Calculated properties

When a Ga atom (bonded to 4 O at 1.84 to 1.87 Å) in InGaZnO4 in the amorphous state (non-defective cell, melt-quench realization 1) is calculated with HSE06 on r²SCAN geometries (remark: such values missed their lab check; a learned potential made the glass), the ⁷¹Ga NMR quadrupolar coupling parameter C_Q is -8.4 MHz.